r2SCAN meta-GGA gives the (112̄1) facet of strontium phosphide SrP [P6̄2m] (remark: may be polar) a surface energy per unit area of 0.85 J/m^2.
the RPA on formation and cohesion (on r²SCAN's orbitals) predicts that Mg₂BN₂Br [R3̄m] has an energy of formation from the elements within the RPA of -1.24 eV atom⁻¹ and an atomisation energy per atom within the random phase approximation (RPA) of 4.41 eV atom⁻¹.
r2SCAN meta-GGA predicts that orthorhombic Ti₂NbAl has a ρ of 5.34 g/cm^3, a ΔE vs. competing phases of -11 meV/atom, an E_coh of 5.15 eV atom⁻¹ and a DOS at E_F of 0.70 per eV per atom.
HSE06 hybrid DFT gives Hg3BeTe4 [P-43m] a calculated electronic band gap of 0.93 eV.
the RPA on the bulk modulus (on r²SCAN's orbitals) predicts that intermetallic ZrInSn [Cmcm] has a B_RPA of 93.3 GPa.
r2SCAN meta-GGA gives the palladium indium silicide Pd₄InSi [Pnma] a net magnetization of 0.00 Bohr magnetons per atom.
HSE06 hybrid DFT gives the rubidium silver vanadium chloride Rb₂AgVCl₆ [I4/m] a calculated direct band gap of 3.06 eV, a ρ of 3.35 g/cm^3 and a ΔE vs. competing phases of 10 meV/atom.
the RPA on a second structure type (on r²SCAN's orbitals) predicts that chalcopyrite zinc silicon arsenide has a RPA total energy of the α-NaFeO₂-type polymorph relative to this structure of 363 meV/atom and a magnitude of the RPA total-energy difference relative to the α-NaFeO₂-type phase of 363 meV/atom.
HSE06 hybrid DFT gives the sodium indium oxide NaInO [Cmcm] a calculated electronic band gap of 0.00 eV.
r²SCAN+rVV10 gives the (1 0 3) facet of magnesium cadmium zinc telluride MgCd₂ZnTe₄ [I4̄] a surface energy per unit area of 0.55 J/m^2.
r2SCAN meta-GGA predicts that H₆SiC₃ONF₅ [Pnma] has an elastic shear modulus of 2 GPa and a Young's modulus of 5 GPa.
r²SCAN+U predicts that Li₈Mn₃Cr(PO₄)₆ [P1] (remark: the magnetic order is undecided) has a net magnetization of 0.02 Bohr magnetons per atom.